Within DFT (PBE), RbZrFeAs2 [I-4m2] (spins alternating (101) planes) (remark: doubtful: it includes the strain energy of another functional's geometry) is found to have an energy relative to the ferromagnetic start of 69.39 meV per Fe atom.

SnFe₃Ge₂ [P6̄m2, #187] (no spin) was studied in DFT (PBE) (remark: doubtful: it includes the strain energy of another functional's geometry), where its energy relative to the ferromagnetic start equals 296.4 meV per Fe atom.

Within DFT (r2SCAN), FeSb [P63/mmc] (spins alternating (0001) planes) (remark: doubtful: it includes the strain energy of another functional's geometry) is found to have an energy relative to the ferromagnetic start of 182.8 meV per Fe atom.

FeYAsS [P4/nmm, #129] (spins alternating (100) planes) was studied in SCAN (remark: doubtful: it includes the strain energy of another functional's geometry), where its energy relative to the ferromagnetic start equals -27.80 meV per Fe atom.

Within DFT (LDA), FePd₂Pt [Fmmm, #69] (no spin) (remark: doubtful: it includes the strain energy of another functional's geometry) is found to have an energy relative to the ferromagnetic start of 571.2 meV per Fe atom.

ScBiFe₂O₆ [R3, #146] (spins alternating (0001) planes) was studied in r2SCAN+rVV10 (remark: doubtful: it includes the strain energy of another functional's geometry), where its energy relative to the ferromagnetic start equals -305.0 meV per Fe atom.

NbFe₆Ge₆ [P6/mmm, #191] (no spin) was studied in DFT (PBE), where its energy relative to the ferromagnetic start equals 184.0 meV per Fe atom.

ScFeGe [P6̄2m, #189] (no spin) was studied in LAK (remark: doubtful: it includes the strain energy of another functional's geometry), where its energy relative to the ferromagnetic start equals 783.5 meV per Fe atom.

iron [Im3̄m, #229] (spins alternating (001) planes) was studied in DFT (LDA) (remark: doubtful), where its energy relative to the ferromagnetic start equals 246.4 meV per Fe atom.

Within DFT (LDA), Fe₆GaSb [P6̄m2, #187] (no spin) (remark: doubtful: it includes the strain energy of another functional's geometry) is found to have an energy relative to the ferromagnetic start of 76.05 meV per Fe atom.

LiFePO4 [I-4] (no spin) was studied in HSEsol (remark: doubtful: it includes the strain energy of another functional's geometry), where its energy relative to the ferromagnetic start equals 3521 meV per Fe atom.

Within LDA (VWN), FeNbS4 [P-6m2] (no spin) (remark: doubtful: it includes the strain energy of another functional's geometry) is found to have an energy relative to the ferromagnetic start of 10.32 meV per Fe atom.